First-principles data

HfZrRh (space group Cmcm) by r2SCAN meta-GGA → field gradient Vzz (Hf) 6.62 ×10²¹ V/m², field gradient's asymmetry (Hf) 0.15, quadrupole coupling size (Hf) 540 MHz, highest NQR line (Hf) 115 MHz, field gradient Vzz (Zr) 3.51 ×10²¹ V/m², field gradient's asymmetry (Zr) 0.08
SnInRu (space group P4/nmm, tetragonal) by r2SCAN meta-GGA → plasma frequency 3.97 eV, rms Fermi velocity 6.52 ×10⁵ m/s, resistivity times mean free path 20.7 ×10⁻¹⁶ Ω m², lowest plasma frequency 3.97 eV, highest plasma frequency 3.98 eV, resistivity times mean free path along best axis 20.2 ×10⁻¹⁶ Ω m²
ZrHfGe (space group I4/mmm, tetragonal) by r2SCAN meta-GGA → states at the Fermi level 0.61 per eV per atom
PdRh₅ (space group Cmmm, orthorhombic) by r2SCAN meta-GGA → permittivity at 633 nm (ε1) -37, permittivity at 633 nm (ε2) 30
Zn₄Au₃Ir (space group P4/mmm, tetragonal) by r2SCAN meta-GGA → volume 15.1 Å³/atom
V₂MnTl₂Se₆ (space group C2/m, monoclinic) by r2SCAN+rVV10 → site moments (Mn) 3.64 μB, site moments (V) 1.81 μB
Tb₂PrK₃O₆ (space group C2/m, monoclinic) by r2SCAN meta-GGA → electron density of states mass 1.4 m_e, effective density of conduction states at 300 K 4.1e+19 per cm³, distance to the next conduction band 0.69 eV, hole mass 3.1 m_e, hole density of states mass 5.5 m_e, effective density of valence states at 300 K 3.2e+20 per cm³
AlPtLaSi₂ (space group I4mm, tetragonal) by r2SCAN meta-GGA (remark: metallic, and in good metals electrons carry most of the heat) → electronic thermal conductivity by Wiedemann Franz at 300 K 25 W/(m K), bulk over shear modulus 2.08, longitudinal sound speed 5.09 km/s, transverse sound speed 2.76 km/s, mean sound speed 3.08 km/s, Debye temperature 343 K, minimum lattice thermal conductivity 0.83 W/(m K)